formula; space group; system; method; remark; dissolution energy of Ge, referenced to bulk Ge [eV]
tantalum(III) nitride; P-6m2, hexagonal; Ge interstitial (Ge_{i}); r2SCAN; "not checked against measurements; it pushes an atom of N off its site"; 10.19